First-principles data

compound; symmetry; system; method; result
fülöppite Pb₃Sb₈S₁₅; -; -; r²SCAN+rVV10; mean effective mass m* of the heavier charge carrier 1.44 m₀
tetragonal PtZn₄(110) surface; No. 87; -; r2SCAN meta-GGA; E_surf 1.27 J/m^2
CdZnInSbTe2; Cm; -; r2SCAN meta-GGA; electronic dielectric permittivity εel (r2SCAN meta-GGA) 9.66
AgGaTe2; I-42d; -; an optimally tuned hybrid (PBE-based, with a spin-orbit correction); calculated difference between the minimum direct gap and the fundamental gap with the optimally tuned hybrid functional 0.00 eV
tetragonal LuO(NO₃); No. 82; -; r²SCANh; static dielectric constant ε0 4.6
orthorhombic LiCa₂NiN₂; No. 47; wavelength: 5000, thickness: 10; r²SCAN, from the optical spectrum; plasma frequency of the conduction electrons 2.79 eV
MgCd7Te16; P-1; temperature: 900, bands: hse06, carriers: electrons, doping: 19; AMSET without the carriers' screening of phonons (r²SCAN's bands fitted to HSE06's, with spin-orbit coupling); "n-type Seebeck coefficient S (10¹⁹ cm⁻³, 900 K, AMSET) -464 uV/K; n-type PF_max at 900 K calculated with AMSET 13.6 μW/(cm K²); AMSET power factor at 900 K and optimal electron doping along the most favourable axis 15.4 μW/(cm K²); AMSET n-type PF_best/PF_worst at 900 K and the optimal doping for the best axis 1.2; maximum n-type thermoelectric figure of merit at 900 K for an assumed κL 0.97"
tetragonal Ac₄Mg₃Cd₅Al₈; No. 115; -; r2SCAN meta-GGA; ΔEf -0.36 eV/atom
cubic TiOs₂Be; No. 225; -; DFT (PBEsol); atomic volume 12.8 A^3/atom
hexagonal Cs₄Cu₆O₅; No. 176; -; r²SCAN+U; atomic volume 22.2 A^3/atom
LiScO2; Pnma; -; r²SCAN+rVV10; "mass density 3.48 g cm⁻³; formation energy ΔEcp relative to the most competing phases 33 meV atom⁻¹; cohesive energy 6.14 eV/atom"
monoclinic LiAl₄O₅(OH)₃; No. 8; -; r²SCAN, of the electrons alone, at long wavelengths; "linear birefringence 0.043; RI 1.687"